Computed values

WC-type NNb, Bi_Nb, 1 of 18 replaced / DFT (PBE) / a-axis length 2.980 angstrom / c lattice constant 2.915 angstrom / mean distance between the dopant and its 6 nearest neighbours 2.446 angstrom / change in average atomic volume 2.338 %
CdLa₂O₆Sn (P2₁/c) / DFT (PBEsol) (remark: without LO-TO splitting) / maximum zone-center phonon frequency (no LO-TO splitting) 599 cm⁻¹